According to DFT-PBEsol, the (11-20) face of Cr1 Te2 Zn1 (space group R-3m, No. 166) (film thickness 7.9 Å) (remark: not the ground state) has a net magnetization of 0.97 μB/atom.